Relaxed structures from a DFT study of interstitial Ti in Ge4Se3S (P-1)

They can include metastable forms and reference structures, such as a clean host or a free molecule. Learned potentials proposed many of the starting structures, and made any amorphous part.

A periodic cell (Ge72S18Se54Ti, charge -2, atomic moments summing to 1.4 μB), relaxed in r2SCAN+rVV10:
145
Lattice="7.2487 8.5952 -10.8559 7.1351 8.7137 10.8612 10.3895 -8.62 10.8881" pbc="T T T"
Se 7.932 9.29 -7.099
S 5.49 6.407 -7.039
Ge 7.853 6.709 -6.672
Ge 7.569 4.623 -4.09
Ge 13.425 4.624 -4.053
Ge 10.077 7.569 -4.104
Ge 12.258 10.527 -3.971
Se 9.004 10.614 -3.891
Se 10.086 4.999 -3.83
S 11.753 13.307 -3.792
S 12.418 7.924 -3.747
Se 10.586 2.146 -1.655
Se 4.687 2.202 -1.623
Se 13.022 4.99 -1.575
Se 7.117 5.055 -1.591
Se 9.482 7.939 -1.602
Ge 13.923 1.62 -1.483
Se 11.972 10.701 -1.466
Ge 11.833 13.324 -1.489
Ge 8.073 1.803 -1.427
Ge 2.159 1.879 -1.433
Ge 6.982 7.589 -1.357
Ge 12.818 7.579 -1.424
Ge 4.607 4.731 -1.328
Ge 10.504 4.66 -1.329
Ge 9.45 10.498 -1.326
Ge 17.793 1.045 1.262
Ge 6.097 1.075 1.339
Ge 11.879 1.072 1.359
Ge 8.525 3.914 1.438
Ge 10.93 6.824 1.383
Ge 15.644 12.587 1.408
Se 11.705 3.622 1.545
Ge 14.271 3.949 1.523
Ge 16.769 6.799 1.467
Ge 13.319 9.703 1.485
Se 3.584 0.608 1.577
Se 9.377 0.73 1.618
Se 5.933 3.624 1.599
Se 8.417 6.482 1.632
Se 14.241 6.512 1.629
Se 15.302 0.761 1.693
Se 10.805 9.36 1.703
Se 16.678 9.354 1.701
Se 13.128 12.25 1.673
Se 15.58 15.123 1.715
Se 17.823 3.539 1.807
S 4.225 -2.295 3.825
S 10.004 -2.099 3.806
Se 6.392 0.846 3.846
S 3.245 3.32 3.835
S 8.875 3.615 3.766
Se 5.62 6.317 3.834
S 13.759 9.342 3.846
S 7.888 9.359 3.812
Se 12.279 0.742 3.861
S 14.239 3.75 3.868
Se 11.351 6.449 3.875
Se 17.104 6.382 3.931
Se 16.063 12.246 3.899
Ge 6.653 -1.968 4.075
Ge 3.241 0.868 4.073
Ge 8.902 1.242 4.123
Ge 5.769 3.614 4.13
Ge 11.525 3.89 4.086
Ge 8.103 6.932 4.122
Ge 13.85 6.898 4.125
Ge 12.673 12.689 4.147
Ge 12.37 -1.758 4.16
Ge 14.824 1.443 4.191
Ge 17.243 3.141 4.238
Ge 16.137 9.679 4.181
Ge 10.249 9.759 4.175
Ge 19.453 6.96 4.323
Ge 19.26 4.095 5.567
Ge 15.84 7.485 6.649
Ge 9.916 7.571 6.737
Ge 18.287 10.513 6.706
Ge 12.031 -3.9 6.84
Ge 8.636 -0.957 6.78
Ge 14.496 -0.984 6.831
Ge 10.954 1.834 6.788
Ge 13.492 4.781 6.789
Ge 7.464 4.856 6.838
Ti 20.229 6.241 6.79
Ge 12.369 10.548 6.755
Ge 16.871 1.697 6.903
Se 7.568 2.293 7.033
S 15.893 5.071 7.048
S 20.66 10.891 7.039
Se 8.705 -3.52 7.072
Se 14.561 -3.526 7.071
S 11.037 -0.598 7.127
Se 13.5 2.223 7.069
S 9.978 5.179 7.097
Se 12.422 8.014 7.052
S 14.748 10.92 7.073
S 16.885 -0.693 7.164
Se 18.279 7.982 7.219
Se 18.947 5.1 9.047
Se 21.223 7.812 9.004
Se 15.344 7.999 9.164
Se 9.4 8.077 9.211
Se 9.206 -6.454 9.254
Se 11.595 -3.497 9.345
Se 8.111 -0.629 9.255
Se 13.976 -0.635 9.323
Se 16.448 2.238 9.343
Se 10.525 2.285 9.275
Se 7.159 5.139 9.338
Se 12.983 5.123 9.261
Ge 10.406 4.849 9.425
Ge 16.437 4.827 9.398
Ge 6.865 7.671 9.446
Ge 11.432 -0.943 9.498
Ge 8.009 1.915 9.516
Ge 12.865 7.66 9.539
Ge 9.07 -3.903 9.57
Ge 13.916 1.917 9.573
Ge 18.878 7.488 9.815
Ge 20.109 4.003 12.248
Ge 15.367 -1.764 12.282
Ge 14.275 4.075 12.265
Ge 10.879 6.769 12.33
Ge 16.699 6.929 12.267
Ge 22.602 6.93 12.336
Ge 13.087 -4.732 12.39
Ge 11.956 1.069 12.375
Ge 17.78 1.127 12.354
Se 14.157 6.637 12.392
Se 11.769 3.603 12.496
Se 20.077 6.545 12.535
Se 17.592 3.672 12.564
Se 15.283 0.715 12.695
Se 12.909 -2.213 12.783
S 12.361 0.735 14.762
Se 20.544 3.679 14.756
Se 14.517 4.141 14.798
Ge 11.356 4.012 14.992
Ge 17.057 4.231 15.051
Ge 14.753 1.216 15.173
Ge 14.86 -0.976 16.512
Ge 16.904 1.993 17.627
Se 17.016 -0.547 17.792
S 19.276 2.394 17.964

A periodic cell (Ge32S8Se24Ti, charge -2, atomic moments summing to 1.4 μB), relaxed in r2SCAN+rVV10 with forces of up to 0.18 eV/Å left:
65
Lattice="-11.7588 0.0165 -0.0215 3.5389 -2.9523 -10.8487 -3.7098 -11.5476 0.0072" pbc="T T T"
Ge -11.764 -13.41 -9.597
Ge -5.928 -13.431 -9.488
Ge -6.94 -7.751 -9.524
Ge 1.438 -4.823 -9.492
Ge -3.511 -10.566 -9.354
Ge -1.081 -7.707 -9.414
Ge -4.449 -4.892 -9.381
Se -8.426 -13.857 -9.308
Se -6.103 -10.885 -9.33
Ge -9.41 -10.727 -9.279
Se -3.584 -7.952 -9.293
Se -6.997 -5.202 -9.322
Se -2.512 -13.845 -9.164
Se -9.439 -8.146 -9.204
Se -1.064 -5.14 -9.166
Se -0.195 -11.037 -8.876
S -3.357 -10.705 -7.077
S -9.747 -5.199 -7.129
S -4.178 -5.138 -7.065
Se -7.541 -2.352 -7.112
S -8.805 -10.997 -6.986
Se -6.465 -8.064 -7.025
Se -2.035 -2.093 -6.972
Se -0.566 -7.904 -6.857
Ge -6.317 -10.643 -6.798
Ge -3.959 -7.508 -6.776
Ge -7.364 -4.904 -6.819
Ge -4.922 -1.867 -6.767
Ti -1.489 -12.222 -6.731
Ge -9.785 -7.592 -6.719
Ge -1.356 -4.539 -6.679
Ge 0.573 -2.797 -6.63
Ge -12.356 -10.056 -5.543
Ge -10.168 -9.729 -4.296
Ge -7.71 -7.165 -4.208
Ge -2.027 -6.767 -4.161
Ge -5.382 -3.972 -4.157
Ge -8.895 -1.301 -4.241
Ge -4.742 -9.621 -4.085
Ge -3.18 -1.168 -4.098
Ge -11.233 -3.91 -4.043
Se -4.422 -12.192 -3.855
Se -11.23 -6.415 -3.859
Se -10.194 -12.285 -3.85
S -7.257 -9.484 -3.779
S -2.023 -9.194 -3.825
Se -5.268 -6.491 -3.778
S -8.856 -3.637 -3.771
S -3.016 -3.589 -3.748
Se -9.48 -0.648 -1.861
Se -10.756 -9.345 -1.814
Se -8.291 -6.532 -1.691
Se -2.405 -6.444 -1.591
Se -5.917 -3.588 -1.636
Se -11.829 -3.511 -1.603
Se -3.562 -0.712 -1.581
Ge -13.253 -9.646 -1.534
Se -4.721 -9.353 -1.494
Ge -7.286 -9.687 -1.385
Ge -10.789 -6.843 -1.358
Ge -8.399 -4.015 -1.366
Ge -2.584 -3.915 -1.377
Ge -0.21 -0.972 -1.399
Ge -6.065 -1.05 -1.309
Ge -4.897 -6.824 -1.233

A periodic cell (Ge72S18Se54Ti, charge -2, atomic moments summing to 1.4 μB), relaxed in r2SCAN+rVV10:
145
Lattice="7.2487 8.5952 -10.8559 7.1351 8.7137 10.8612 10.3895 -8.62 10.8881" pbc="T T T"
S 5.478 6.327 -6.894
Ti 9.57 7.984 -6.771
Ge 7.534 6.708 -5.609
Ge 10.644 10.224 -5.64
Ge 7.467 4.504 -4.266
Ge 10.327 7.371 -4.296
Ge 13.406 4.609 -4.082
Se 10.023 4.893 -3.863
S 12.537 7.768 -3.863
Se 9.524 7.921 -1.918
Se 7.108 5.101 -1.772
Se 11.866 10.891 -1.808
Se 4.817 2.108 -1.727
Se 10.637 2.078 -1.588
Se 12.976 4.976 -1.58
Ge 8.109 1.634 -1.48
Ge 2.275 1.854 -1.453
Ge 12.813 7.538 -1.531
Ge 7.025 7.588 -1.524
Ge 13.929 1.834 -1.415
Ge 4.649 4.64 -1.362
Ge 9.413 10.422 -1.416
Ge 10.468 4.61 -1.34
Ge 11.729 13.366 -1.245
Ge 10.925 6.742 1.328
Ge 5.927 0.92 1.388
Ge 11.925 0.956 1.41
Ge 17.795 1.091 1.447
Ge 8.543 3.812 1.386
Ge 16.765 6.848 1.373
Ge 13.352 9.683 1.397
Ge 15.67 12.789 1.43
Se 5.989 3.52 1.508
Ge 14.426 3.845 1.475
Se 8.403 6.377 1.547
Se 15.246 0.647 1.59
Se 17.717 3.691 1.574
Se 14.255 6.399 1.627
Se 10.813 9.299 1.566
Se 16.623 9.42 1.607
Se 13.152 12.241 1.604
Se 9.388 0.624 1.657
Se 11.88 3.511 1.658
Se 3.437 0.637 1.788
Se 15.548 15.309 1.881
S 4.181 -2.279 3.686
S 10.036 -2.3 3.809
S 8.936 3.506 3.763
S 14.879 3.466 3.821
Se 11.298 6.419 3.835
Se 5.459 6.486 3.812
Se 17.149 6.536 3.842
S 7.907 9.248 3.758
S 13.758 9.269 3.761
Se 12.35 0.64 3.875
Se 6.375 0.719 3.875
Se 17.987 1.044 3.895
S 3.164 3.66 3.902
Se 10.188 12.166 3.861
Se 16.022 12.284 3.896
Ge 5.531 3.971 3.953
Ge 7.989 6.826 4.041
Ge 14.98 1.026 4.081
Ge 8.921 1.08 4.146
Ge 11.329 3.852 4.134
Ge 17.29 3.853 4.077
Ge 13.84 6.836 4.111
Ge 19.647 6.891 4.126
Ge 10.289 9.617 4.062
Ge 16.15 9.697 4.089
Ge 12.707 12.61 4.109
Ge 12.405 -1.89 4.163
Ge 18.546 12.681 4.21
Ge 6.458 -1.828 4.264
Ge 5.198 2.975 6.638
Ge 12.06 -4.062 6.729
Ge 14.359 -1.092 6.72
Ge 8.625 -1.042 6.747
Ge 16.695 1.933 6.684
Ge 7.481 4.574 6.711
Ge 9.965 7.406 6.716
Ge 12.684 10.356 6.665
Ge 10.919 1.764 6.774
Ge 13.527 4.639 6.757
Ge 19.134 4.965 6.838
Ge 21.605 7.628 6.811
Ge 18.256 10.52 6.772
Se 7.799 2.065 6.93
Ge 15.663 7.634 6.851
Se 8.682 -3.602 7.016
Se 14.561 -3.624 7.042
S 16.79 -0.591 6.99
Se 19.247 2.368 7.031
Se 12.452 7.81 7.027
Se 18.233 7.968 7.04
S 15.045 10.2 7.018
S 11.018 -0.666 7.065
Se 13.49 2.103 7.063
S 15.877 4.927 7.104
S 10.017 5.055 7.071
S 20.646 10.869 7.08
S 21.504 5.216 7.241
Se 9.226 -6.48 9.219
Se 11.609 -3.574 9.215
Se 13.998 -0.756 9.225
Se 8.11 -0.73 9.228
Se 16.444 2.103 9.233
Se 7.002 5.057 9.208
Se 9.415 7.992 9.24
Se 10.564 2.164 9.282
Se 12.948 4.98 9.257
Se 18.707 5.095 9.326
Se 21.177 8.001 9.288
Ge 11.454 -1.042 9.428
Ge 8.026 1.818 9.422
Ge 10.418 4.711 9.408
Se 15.4 7.781 9.406
Ge 9.109 -3.941 9.505
Ge 13.913 1.781 9.538
Ge 16.181 4.654 9.45
Ge 6.884 7.598 9.521
Ge 18.645 7.647 9.549
Ge 12.871 7.494 9.555
Ge 10.505 7.088 11.616
Ge 15.391 -1.81 12.211
Ge 14.266 3.984 12.245
Ge 17.826 1.017 12.29
Ge 11.916 1.106 12.279
Ge 20.194 3.935 12.267
Ge 16.687 6.8 12.316
Ge 13.019 -4.778 12.37
Se 12.909 -2.207 12.499
Se 15.294 0.724 12.502
Se 17.68 3.545 12.5
Se 11.773 3.611 12.542
Ge 22.723 6.833 12.454
Se 20.144 6.448 12.573
Se 14.186 6.493 12.616
S 12.379 0.708 14.652
Se 14.706 3.606 14.734
Ge 14.748 1.072 14.992
Ge 17.225 4.003 14.992
Ge 16.901 1.874 17.612
Se 16.913 -0.681 17.91
S 19.288 2.231 17.937

A periodic cell (Ge72S18Se54Ti, charge -1, atomic moments summing to 0.8 μB), relaxed in r2SCAN+rVV10:
145
Lattice="7.2487 8.5952 -10.8559 7.1351 8.7137 10.8612 10.3895 -8.62 10.8881" pbc="T T T"
Ge 7.622 6.977 -6.569
Ge 10.44 9.882 -6.588
Ge 7.225 4.148 -5.203
Ge 10.403 7.695 -5.213
Ge 12.35 10.491 -4.086
Ge 13.422 4.676 -4.044
Ti 8.355 6.39 -4.025
S 12.436 8.055 -3.953
Se 10.233 4.789 -3.862
Se 9.033 10.813 -3.867
Se 4.292 5.047 -3.845
Se 9.489 7.792 -1.842
Se 7.235 5.151 -1.749
Se 10.584 2.105 -1.566
Se 13.044 5.098 -1.573
Se 11.906 10.831 -1.578
Ge 8.036 1.96 -1.475
Se 4.687 2.248 -1.492
Ge 12.725 7.627 -1.543
Ge 2.137 1.936 -1.364
Ge 13.909 1.88 -1.392
Ge 10.508 4.678 -1.395
Ge 4.74 4.848 -1.359
Ge 9.385 10.316 -1.395
Ge 11.717 13.384 -1.365
Ge 7.29 7.413 -0.699
Ge 13.329 9.692 1.284
Ge 6.023 1.146 1.379
Ge 11.949 1.089 1.398
Ge 17.845 1.108 1.394
Ge 16.809 6.797 1.366
Ge 10.926 6.891 1.354
Ge 8.399 3.92 1.47
Ge 14.381 3.895 1.456
Ge 15.642 12.63 1.451
Se 15.338 0.743 1.643
Se 17.688 3.64 1.65
Se 14.28 6.437 1.614
Se 8.397 6.496 1.646
Se 16.74 9.347 1.595
Se 9.448 0.731 1.683
Se 11.832 3.626 1.677
Se 5.858 3.68 1.744
Se 10.802 9.42 1.667
Se 3.564 0.673 1.785
Se 13.188 12.172 1.828
Se 15.541 15.14 1.937
S 13.933 9.205 3.674
S 10.036 -2.178 3.838
S 8.911 3.637 3.827
S 14.797 3.579 3.825
Se 11.29 6.534 3.85
S 7.793 9.423 3.82
S 4.248 -2.26 3.937
S 15.806 -2.049 3.932
Se 6.491 0.79 3.866
Se 12.372 0.751 3.888
Se 18.289 0.828 3.928
Se 17.215 6.468 3.876
Se 16.17 12.077 3.899
Ge 14.894 1.135 4.138
Ge 17.182 3.926 4.145
Ge 13.848 6.804 4.091
Ge 16.29 9.473 4.079
Ge 12.422 -1.807 4.168
Ge 6.68 -1.74 4.194
Ge 8.999 1.217 4.169
Ge 11.3 3.985 4.15
Ge 5.153 4.147 4.22
Ge 7.854 7.068 4.173
Ge 10.292 9.869 4.165
Ge 12.571 11.507 4.233
Ge 14.602 -1.028 6.642
Ge 8.661 -0.962 6.727
Ge 16.896 1.799 6.716
Ge 12.14 -3.947 6.766
Ge 10.972 1.866 6.773
Ge 13.446 4.799 6.781
Ge 19.311 4.77 6.817
Ge 7.524 4.863 6.817
Ge 9.825 7.645 6.839
Ge 15.787 7.577 6.783
Ge 21.612 7.614 6.821
Ge 18.226 10.534 6.812
Ge 12.256 10.507 6.918
Se 8.731 -3.509 7.038
Se 7.619 2.315 7.017
Se 13.494 2.258 7.03
S 14.619 10.854 6.961
S 11.026 -0.554 7.089
S 9.909 5.225 7.119
S 15.819 5.168 7.118
Se 18.304 7.936 7.07
Se 12.354 7.992 7.062
S 20.621 10.949 7.107
S 16.878 -0.557 7.249
S 21.698 5.181 7.158
Se 14.01 -0.629 9.149
Se 8.046 -0.592 9.18
Se 16.423 2.265 9.232
Se 9.201 -6.377 9.271
Se 11.671 -3.474 9.257
Se 10.519 2.305 9.267
Se 12.905 5.142 9.27
Se 18.815 5.061 9.301
Se 7.006 5.169 9.314
Se 21.204 8.045 9.307
Se 9.413 8.087 9.335
Se 15.288 8.099 9.26
Ge 11.509 -0.933 9.443
Ge 9.151 -3.825 9.523
Ge 8.004 1.923 9.503
Ge 13.927 1.885 9.516
Ge 10.372 4.836 9.474
Ge 16.274 4.772 9.491
Ge 18.695 7.619 9.561
Ge 6.895 7.721 9.555
Ge 12.803 7.681 9.554
Ge 15.329 -1.626 12.223
Ge 14.252 4.087 12.233
Ge 12.015 1.209 12.332
Ge 16.718 6.912 12.335
Ge 12.964 -4.493 12.393
Se 12.803 -1.926 12.364
Ge 17.765 1.161 12.37
Ge 20.167 4.037 12.353
Ge 10.801 6.895 12.424
Se 15.24 0.887 12.522
Se 17.631 3.7 12.501
Se 14.176 6.626 12.549
Ge 22.638 6.899 12.456
Se 11.734 3.755 12.557
Se 20.089 6.581 12.556
Se 15.754 -1.938 14.746
S 12.315 0.93 14.68
Se 14.693 3.766 14.716
S 13.168 -4.352 14.761
Ge 12.54 -1.802 14.918
Se 20.412 3.777 14.85
Ge 14.661 1.221 15.027
Ge 17.25 4.105 15.007
Ge 11.472 3.909 15.12
Ge 16.873 1.996 17.651
Se 16.905 -0.568 17.939
S 19.267 2.345 18.009

A periodic cell (Ge72S18Se54Ti, charge +1, atomic moments summing to 0.8 μB), relaxed in r2SCAN+rVV10:
145
Lattice="7.2487 8.5952 -10.8559 7.1351 8.7137 10.8612 10.3895 -8.62 10.8881" pbc="T T T"
S 5.473 6.39 -7.074
Se 7.815 9.273 -7.008
Ge 7.845 6.73 -6.712
Ge 10.34 9.54 -6.709
Ge 7.557 4.627 -4.104
Ge 10.045 7.585 -4.134
Se 8.958 10.66 -3.952
S 11.743 13.697 -3.897
Se 10.085 5.031 -3.835
S 12.419 7.968 -3.775
Se 9.477 8.004 -1.651
Se 4.716 2.182 -1.624
Se 10.575 2.187 -1.629
Se 7.124 5.074 -1.603
Se 13 5.065 -1.596
Se 11.938 10.87 -1.62
Ge 11.934 13.443 -1.486
Ge 13.919 1.709 -1.449
Ge 8.055 1.83 -1.426
Ge 2.193 1.862 -1.42
Ge 4.618 4.714 -1.351
Ge 6.966 7.616 -1.431
Ge 12.85 7.606 -1.403
Ge 9.433 10.572 -1.389
Ge 10.488 4.714 -1.32
Ge 11.837 1.057 1.35
Ge 17.785 1.047 1.394
Ge 6.03 1.054 1.366
Ge 10.872 6.813 1.353
Ge 16.712 6.753 1.396
Ge 13.305 9.675 1.448
Ge 15.655 12.564 1.373
Ge 8.497 3.856 1.456
Ge 14.22 3.872 1.469
Se 9.355 0.625 1.637
Se 3.521 0.666 1.645
Se 15.273 0.707 1.649
Se 11.648 3.596 1.566
Se 8.363 6.42 1.623
Se 14.204 6.445 1.634
Se 10.773 9.356 1.638
Se 13.149 12.218 1.628
Se 5.918 3.583 1.712
Se 16.646 9.294 1.701
Se 15.545 15.098 1.662
Se 17.768 3.564 1.822
S 9.996 -2.257 3.834
S 4.12 -2.247 3.812
S 8.9 3.52 3.796
S 14.336 3.594 3.788
Se 5.515 6.42 3.83
S 7.878 9.325 3.774
S 13.716 9.313 3.817
Se 10.174 12.275 3.837
Se 6.428 0.677 3.86
Se 12.237 0.681 3.853
S 3.144 3.48 3.893
Se 17.128 6.439 3.931
Se 11.284 6.458 3.855
Se 16.056 12.232 3.88
Ge 8.957 1.107 4.128
Ge 14.716 1.256 4.133
Ge 11.369 3.884 4.092
Ge 8.06 6.907 4.097
Ge 13.791 6.867 4.112
Ge 10.257 9.73 4.117
Ge 12.693 12.683 4.11
Ge 6.494 -1.865 4.17
Ge 12.368 -1.844 4.152
Ge 5.595 3.842 4.221
Ge 19.576 6.926 4.188
Ge 16.083 9.682 4.181
Ge 18.567 12.64 4.159
Ge 17.111 3.858 4.301
Ge 19.283 4.187 5.715
Ge 9.994 7.534 6.734
Ge 15.724 7.523 6.735
Ge 12.384 10.529 6.749
Ge 18.273 10.631 6.746
Ge 6.206 -3.954 6.777
Ge 12.058 -3.945 6.817
Ge 8.668 -1.023 6.768
Ge 14.5 -1.032 6.771
Ge 16.799 1.719 6.767
Ge 5.124 1.809 6.771
Ge 10.966 1.794 6.795
Ge 13.455 4.737 6.756
Ge 7.694 4.763 6.774
Se 14.581 -3.574 7.047
Se 7.655 2.203 7.034
Se 13.5 2.187 7.038
S 15.861 5.106 7.034
Se 6.788 8.06 7.016
Se 8.727 -3.577 7.059
S 16.882 -0.681 7.094
S 11.046 -0.64 7.111
S 10.083 5.115 7.096
Ti 20.009 6.306 7.088
Se 12.482 7.983 7.068
S 14.761 10.911 7.074
S 20.635 10.918 7.066
Se 18.21 8.067 7.195
Se 18.919 5.116 9.104
Se 21.197 7.872 9.103
Se 9.509 8.041 9.236
Se 15.355 7.997 9.235
Se 9.208 -6.48 9.25
Se 11.619 -3.538 9.316
Se 8.134 -0.68 9.25
Se 13.994 -0.67 9.268
Se 10.567 2.227 9.293
Se 16.449 2.233 9.258
Se 7.227 5.089 9.272
Se 13.017 5.083 9.258
Ge 16.364 4.785 9.38
Ge 11.46 -0.992 9.481
Ge 8.055 1.857 9.539
Ge 13.932 1.877 9.541
Ge 10.476 4.773 9.466
Ge 9.096 -3.939 9.563
Ge 7.034 7.614 9.584
Ge 12.874 7.62 9.572
Ge 18.846 7.524 9.862
Ge 15.321 -1.778 12.157
Ge 14.288 3.942 12.246
Ge 20.178 3.97 12.219
Ge 11.907 1.037 12.324
Ge 17.829 1.051 12.295
Ge 10.815 6.838 12.297
Ge 16.684 6.805 12.332
Ge 22.585 6.89 12.311
Ge 12.998 -4.72 12.366
Se 15.273 0.728 12.53
Se 11.787 3.568 12.53
Se 17.67 3.591 12.498
Se 14.172 6.474 12.545
Se 20.057 6.515 12.519
Se 12.867 -2.184 12.603
S 12.37 0.702 14.732
Se 14.711 3.603 14.76
Ge 14.766 1.082 15
Ge 17.248 4.035 14.995
Ge 15.01 -1.21 16.987
Ge 16.925 1.979 17.639
S 19.285 2.351 17.966

A periodic cell (Ge32S8Se24Ti, charge +1, atomic moments summing to 0.9 μB), relaxed in r2SCAN+rVV10 with forces of up to 0.14 eV/Å left:
65
Lattice="-11.7588 0.0165 -0.0215 3.5389 -2.9523 -10.8487 -3.7098 -11.5476 0.0072" pbc="T T T"
Ge -3.709 -10.319 -10.423
Ge -11.733 -13.424 -9.51
Ge -5.79 -13.328 -9.474
Ge -9.382 -10.521 -9.543
Ge -7.077 -7.655 -9.547
Ge -1.121 -7.685 -9.493
Ge 1.372 -4.771 -9.473
Ge -4.47 -4.831 -9.443
Se -9.587 -7.989 -9.267
Se -8.299 -13.815 -9.212
Se -2.47 -13.788 -9.191
Se -0.111 -10.918 -9.184
Se -5.868 -10.784 -9.183
Se -3.658 -8.099 -9.24
Se -7.006 -5.122 -9.217
Se -1.149 -5.131 -9.23
Ti -4.568 -9.433 -7.223
S -9.001 -10.96 -7.062
S -9.945 -5.133 -7.109
S -2.837 -11.029 -6.988
Se -0.747 -7.977 -6.998
S -3.962 -5.08 -7.004
Se -7.592 -2.225 -7.018
Se -1.678 -2.143 -6.995
Se -6.769 -7.939 -6.94
Ge -9.963 -7.544 -6.768
Ge -7.574 -4.758 -6.751
Ge -12.27 -10.483 -6.666
Ge -1.578 -4.68 -6.737
Ge 0.828 -1.862 -6.666
Ge -5.092 -1.825 -6.731
Ge -6.938 -10.364 -6.173
Ge -3.824 -7.208 -6.091
Ge -7.849 -6.985 -4.474
Ge -10.274 -9.782 -4.175
Ge -4.215 -9.817 -4.169
Ge -5.392 -3.913 -4.155
Ge -8.959 -1.144 -4.15
Ge -1.951 -6.895 -4.079
Ge -11.26 -3.962 -4.14
Ge -3.05 -1.185 -4.118
S -7.815 -9.386 -3.918
Se -11.129 -6.507 -3.899
Se -5.336 -6.509 -3.944
Se -10.153 -12.3 -3.821
Se -4.25 -12.325 -3.81
S -1.902 -9.318 -3.792
S -8.896 -3.555 -3.791
S -3.014 -3.578 -3.77
Se -8.335 -6.431 -1.784
Se -10.685 -9.359 -1.666
Se -4.817 -9.371 -1.696
Se -11.811 -3.594 -1.625
Se -5.94 -3.595 -1.648
Se -9.38 -0.676 -1.641
Se -3.498 -0.698 -1.623
Ge -7.298 -9.74 -1.456
Se -2.446 -6.469 -1.536
Ge -13.199 -9.698 -1.397
Ge -4.908 -6.872 -1.361
Ge -10.828 -6.832 -1.397
Ge -8.458 -3.883 -1.429
Ge -2.576 -3.91 -1.362
Ge -6.014 -1.059 -1.312
Ge -0.114 -1.073 -1.282

A periodic cell (Ge72S18Se54Ti, charge +3, atomic moments summing to 0.8 μB), relaxed in r2SCAN+rVV10:
145
Lattice="7.2487 8.5952 -10.8559 7.1351 8.7137 10.8612 10.3895 -8.62 10.8881" pbc="T T T"
Ti 9.679 7.82 -7.28
S 5.375 6.314 -6.94
Ge 7.416 6.813 -5.933
Ge 10.406 10.183 -5.895
Ge 7.593 4.619 -4.068
Ge 10.12 7.503 -4.126
Ge 12.41 10.317 -4.047
Se 10.097 4.998 -3.829
S 12.47 7.943 -3.782
Se 10.587 2.148 -1.654
Se 4.709 2.164 -1.651
Se 9.517 7.913 -1.674
Se 11.908 10.849 -1.669
Se 7.112 5.075 -1.635
Se 13.017 5.053 -1.624
Ge 8.064 1.84 -1.437
Ge 13.942 1.821 -1.392
Ge 2.176 1.92 -1.438
Ge 7.013 7.586 -1.447
Ge 12.906 7.578 -1.366
Ge 11.758 13.422 -1.446
Ge 4.584 4.701 -1.346
Ge 10.522 4.671 -1.292
Ge 9.436 10.421 -1.317
Ge 11.885 1.05 1.336
Ge 10.867 6.815 1.34
Ge 16.726 6.865 1.344
Ge 6.004 1.004 1.379
Ge 17.747 1.067 1.361
Ge 8.479 3.894 1.42
Ge 14.355 3.929 1.423
Ge 13.308 9.713 1.421
Ge 15.692 12.664 1.392
Se 3.482 0.566 1.629
Se 9.367 0.696 1.622
Se 5.94 3.572 1.641
Se 11.823 3.589 1.631
Se 8.356 6.451 1.577
Se 14.215 6.474 1.612
Se 10.769 9.358 1.588
Se 16.62 9.399 1.636
Se 13.152 12.267 1.613
Se 15.248 0.677 1.651
Se 17.732 3.596 1.684
Se 15.659 15.216 1.661
S 7.837 9.338 3.747
S 9.995 -2.233 3.766
Se 12.289 0.705 3.838
S 8.908 3.568 3.786
S 14.778 3.572 3.798
Se 5.424 6.529 3.832
Se 11.261 6.486 3.846
S 13.701 9.345 3.784
Se 10.166 12.225 3.844
S 4.224 -2.291 3.908
Se 6.402 0.719 3.861
Se 18.121 0.756 3.923
Se 17.132 6.523 3.857
Se 16.044 12.304 3.878
S 3.153 3.695 3.965
Ge 12.359 -1.847 4.133
Ge 8.941 1.141 4.112
Ge 14.794 1.144 4.125
Ge 11.295 3.924 4.119
Ge 5.571 4.008 4.124
Ge 7.935 6.923 4.05
Ge 13.791 6.912 4.104
Ge 10.212 9.687 4.068
Ge 16.079 9.73 4.126
Ge 12.681 12.568 4.102
Ge 6.587 -1.811 4.179
Ge 17.151 3.975 4.153
Ge 18.566 12.587 4.153
Ge 9.977 7.506 6.54
Ge 16.804 1.819 6.592
Ge 6.236 -4.006 6.738
Ge 14.398 -1.097 6.687
Ge 8.702 -1.049 6.718
Ge 10.999 1.755 6.699
Ge 7.545 4.819 6.707
Ge 13.468 4.752 6.684
Ge 19.364 4.904 6.713
Ge 15.818 7.562 6.703
Ge 18.302 10.504 6.719
Ge 12.33 10.551 6.71
Ge 12.041 -4.007 6.76
S 16.879 -0.67 6.949
Se 12.458 7.981 6.937
Se 8.744 -3.587 7.034
Se 14.572 -3.615 7.044
Se 7.588 2.23 6.975
Se 13.51 2.193 6.985
Se 19.346 2.266 6.993
S 9.958 5.116 6.984
S 15.851 5.136 7.034
Se 18.339 7.958 7.03
S 14.731 10.951 7.024
S 11.079 -0.661 7.067
S 21.74 5.174 7.087
S 20.669 10.883 7.089
Se 16.463 2.186 9.116
Se 9.392 8.068 9.111
Se 8.164 -0.663 9.21
Se 14.06 -0.692 9.181
Se 10.536 2.226 9.202
Se 7.043 5.114 9.204
Se 12.935 5.094 9.165
Se 18.818 5.064 9.206
Se 15.355 8.018 9.201
Se 9.229 -6.445 9.269
Se 11.642 -3.546 9.258
Ge 10.415 4.75 9.336
Se 21.233 7.993 9.268
Ge 11.523 -1.006 9.446
Ge 16.291 4.73 9.395
Ge 12.865 7.625 9.415
Ge 9.136 -3.901 9.549
Ge 13.954 1.842 9.483
Ge 8.038 1.866 9.518
Ge 6.885 7.643 9.505
Ge 18.724 7.604 9.544
Ge 10.563 7.08 11.23
Ge 15.381 -1.792 12.227
Ge 14.254 4.017 12.235
Ge 20.166 3.963 12.237
Ge 11.9 1.135 12.268
Ge 17.784 1.079 12.279
Ge 16.643 6.866 12.269
Ge 13.022 -4.775 12.396
Ge 22.639 6.86 12.366
Se 12.889 -2.217 12.501
Se 15.262 0.752 12.479
Se 17.647 3.614 12.46
Se 11.742 3.67 12.493
Se 14.126 6.548 12.543
Se 20.109 6.491 12.531
S 12.355 0.738 14.642
Se 14.678 3.656 14.721
Ge 12.411 -1.67 14.98
Ge 14.74 1.105 14.969
Ge 17.205 4.056 14.951
Ge 14.428 -0.982 17.626
Ge 16.87 1.94 17.636
Se 16.95 -0.61 17.901
S 19.254 2.291 17.949
